Calculated properties

Q: What does r2SCAN meta-GGA give for Mg on Ti's site in amorphous Ti42Si8N50 (mean over sites) (remark: not checked against measurements; a learned potential made the glass; some hops don't start from their lowest state; some hops differ from the host atom's; only 2 sites gave a value; sites were chosen for an easy hop of the host's atom)?
A: The defect-pair binding energy with a neighbouring V_Ti (positive: attractive, negative: repulsive) is 0.05 eV.

Q: What does r2SCAN meta-GGA give for Al on Ti's site in amorphous Ti42Si8N50 (mean over sites) (remark: not checked against measurements; a learned potential made the glass; some hops differ from the host atom's; sites were chosen for an easy hop of the host's atom)?
A: The defect-pair binding energy with a neighbouring V_Ti (positive: attractive, negative: repulsive) is 0.36 eV.

Task: estimate the r2SCAN meta-GGA result for V on Ti's site in amorphous TiN (mean over sites) (remark: not checked against measurements; a learned potential made the glass; sites were chosen for an easy hop of the host's atom).
Answer: defect-pair binding energy with a neighbouring V_Ti (positive: attractive, negative: repulsive) 0.01 eV, E$_{m}$ into a neighbouring V_Ti 1.24 eV and activation energy offset from titanium self-diffusion by vacancy hopping (migration energy difference minus vacancy binding energy) -0.12 eV

Q: What does RPBE on r2SCAN geometries give for Ir_Ti in a-Ti$_{35}$Al$_{15}$N$_{50}$ (average over sites) (remark: not checked against measurements; a learned potential made the glass; some hops don't start from their lowest state; some hops differ from the host atom's; sites were chosen for an easy hop of the host's atom)?
A: The defect-pair binding energy with a neighbouring V_Ti (positive: attractive, negative: repulsive) is 0.02 eV and the activation energy offset from titanium self-diffusion by vacancy hopping (migration energy difference minus vacancy binding energy) is 0.01 eV.